Simulation summary

HISS predicts that CrIr5 in P-62m, hexagonal has a calculated band gap of 0.00 eV.